Compound & Symmetry & System & Method & Result \\
\hline
cubic WFe$_7$ & Im-3m & - & MACE-MPA-0 (machine-learned potential) & volume 12.1 Å³/atom \\
monoclinic Pt$_7$TiSi$_5$Ge$_3$ & Pm & +1.5% axial strain in the [100] direction & DFT-LDA & N(E) within ~0.4 eV of E$_F$ 0.406 states/eV per atom; strain energy E$_s$ 1.480 meV atom⁻¹; σ$_{uniaxial}$ (tensile > 0) 1.967 GPa \\